HSE06 on r2SCAN geometries gives an O atom (bonded to 1 In, 1 Ga and 1 Zn; to 2 In and 1 Ga without the defect; 3.29 Å from the defect) at an O vacancy (charge +2; the missing O was bonded to 3 In and 1 Zn; nearest metals Zn at 1.7 Å, In at 2.2 Å, In at 2.3 Å, Ga at 3.1 Å and Ga at 3.3 Å) in amorphous InGaZnO₄ (remark: such values missed their lab check; a learned potential made the glass; includes a lasting rearrangement of the glass) a ¹⁷O quadrupolar coupling constant C_Q of 5.03 MHz.

rev-vdW-DF2//r2SCAN+rVV10 gives the etch step *AlF + *N + HF(g) + HF(g) → *AlF-F + *N-H + HF(g) (HF splitting its H-F bond over AlF and N, with a second HF as the proton's relay) on AlN(101̄0) surface with one terminal Al-F bond per top-layer Al and one terminal N-H bond per top-layer N (0.93 nm² slab model) (remark: not checked against measurements; a higher saddle may lie on the way; the saddle covers only a later part of the step; the saddle covers only part of the step) a reverse activation energy from an intermediate of 0.96 eV.

r2SCAN with semicore states predicts that an In atom (bonded to 6 O at 2.06 to 2.38 Å) in amorphous In₂O₃ (melt-quench model no. 3, without defects) (remark: such values missed their lab check, which had only other elements; a learned potential made the glass) has a ¹¹⁵In C_Q of 297 MHz.

binary-encounter-Bethe (BEB) theory on Hartree-Fock orbitals with an ωB97M-V threshold predicts that gaseous GaMe(AsH3) (name: (arsine)(methyl)gallium) (remark: not checked against measurements) has an electron-impact TICS at 50 eV of 11.8 Å², an electron-impact TICS at 70 eV of 12.0 Å², an electron-impact TICS at 100 eV of 11.2 Å², an electron-impact TICS at 200 eV of 8.56 Å², an electron-impact TICS at 500 eV of 5.01 Å² and an electron-impact TICS at 1000 eV of 3.07 Å².